Computed values

We ran B3LYP-D4/C-PCM with 12 explicit outer waters on aqueous [Cd(NO3)(OH)(H2O)4] (octahedral, singlet, ligand bound by 1 O; ligand, in any protonation state: nitrate) (remark: a species may have a lower form) and found that its average Cd–O(ligand) bond length is 2.555 angstrom, its average Cd–O distance to the hydroxo ligands is 2.173 angstrom, its average Cd–OH₂ bond length is 2.376 angstrom, its number of hydrogen bonds accepted from the solute by outer-shell water molecules is 8 and its count of accepted hydrogen bonds from outer-sphere water is 7.